| Formula | System | Functional | Remark | Result |
|---|---|---|---|---|
| tetragonal GeO$_2$ | (N$_\text{O}$–N$_\text{O}$) defect complex, charge 0, spin 1, about C2h symmetry, nucleus: Ge with 5 O at 1.88 to 1.89 Å and 1 N at 1.94 Å, 1.94 Å from the atom with the most spin, mean of 2 alike | PBEsol on HSE06 geometries | the isotropic part lacks core polarization | isotropic ⁷³Ge hyperfine coupling a 7.10 MHz; axial ⁷³Ge hyperfine coupling b (A∥ = a + 2b) 0.17 MHz |
| unpassivated silicon (100) in the p(2×2) tilted-dimer structure | surface Si atom (bonded to 3 Si, and to Hf of the adsorbate; 0.1 Å below the adsorbate-free surface's top heavy atom; one of 2 alike) beside intact adsorbed Hf(NEtMe)4, coverage 0.42 per nm² | r2SCAN ΔSCF on r2SCAN+rVV10 geometries | its lab check passed, but had no case like this | core-level Si 2p3/2 binding energy (from the vacuum level of the adsorbate-free surface, calibrated to one measured line) 103.42 eV; core-level Si 2p3/2 binding-energy shift (relative to the substrate's own line) -0.82 eV; initial-state part of the Si 2p3/2 shift (relative to the substrate's own line) -0.81 eV; final-state (screening) part of the Si 2p3/2 shift (relative to the substrate's own line) -0.01 eV |
| TiN(111)–orthorhombic Hf$_{0.5}$Zr$_{0.5}$O$_2$–TiN(111) sandwich structure with its oxygen content raised by 5.6 atoms/nm² | Ti atom (bonded to 3 N at 2.05 to 2.09 Å and 3 O at 2.13 to 2.18 Å; bonded to the added O; in the electrode's outer plane that the polarization points towards) at interstitial O (1.2 Å outside the electrode's outer plane that the polarization points towards) in a stack | PBEsol ΔSCF on r2SCAN geometries | atoms' shifts narrowly missed their lab check; one small model of the interface; the oxide has a head-to-head domain wall; includes a wider rearrangement of the stack; atoms move off their sites | core-level Ti 2p binding-energy shift (relative to the same atom without the defect) 0.01 eV; initial-state part of the Ti 2p shift (relative to the same atom without the defect) 0.01 eV; final-state (screening) part of the Ti 2p shift (relative to the same atom without the defect) 0.00 eV |
| (001)-oriented silicon with a chemisorbed hydrogen adlayer (2×1 reconstruction) | neutral Ga atom on Si's site, 2.36 nm² cell | r2SCAN+rVV10 | - | mean length of the Ga atom's bonds to the host (in the top atomic layer) 2.48 Å; mean length of the Ga atom's bonds to the host (in the third atomic layer (between the dimer rows)) 2.42 Å; mean length of the Ga atom's bonds to the host (in the third atomic layer (under a dimer row)) 2.39 Å; mean length of the Ga atom's bonds to the host (in the fourth atomic layer (under a dimer row)) 2.37 Å; mean length of the Ga atom's bonds to the host (in the sixth atomic layer) 2.38 Å; mean length of the Ga atom's bonds to the host (in the top atomic layer, without that site's H) 2.38 Å |